Task: estimate the an index that was given by hand result for CuLaBaTe3 (Pnma) (gap: HSE06, wavelength: 532, pitch: 239, height: 266) (remark: with an index that was given by hand).
Answer: zone efficiency of a planar lens at 532 nm 21.5 %, film n at 532 nm 3.22 and film extinction coefficient at 532 nm 0.30

Task: estimate the Meep, on r2SCAN with the gap of HSE06 result for ordered RaZr0.75Ti0.25O3 (P4/mmm).
Answer: zone efficiency of a planar lens at 532 nm 37.1 %

Q: What does Meep, on r2SCAN with the gap of HSE06 give for five-layer Aurivillius Ti5Bi4Sr2O18 (Aea2)?
A: The zone efficiency of a planar lens at 532 nm is 51.3 %.

Q: What does Meep, on r2SCAN+rVV10 with the gap of HSE06 give for olivine magnesium orthogermanate?
A: The zone efficiency of a planar lens at 532 nm is 13.8 %.

Q: What does Meep, on r2SCAN with the gap of HSE06 give for K2GeSe3 (P-1)?
A: The zone efficiency of a planar lens at 532 nm is 41 %.

Q: What does Meep, on r2SCAN with the gap of HSE06 give for LaBN2 (P-1)?
A: The zone efficiency of a planar lens at 532 nm is 61 %.

Q: What does Meep, on r2SCAN with the gap of HSE06 give for Cu2Ba2O3 (C2/m)?
A: The zone efficiency of a planar lens at 532 nm is 28.9 %.

Task: estimate the Meep, on r2SCAN with the gap of HSE06 result for ZnS (zinc sulfide) (R3m).
Answer: zone efficiency of a planar lens at 532 nm 50.9 %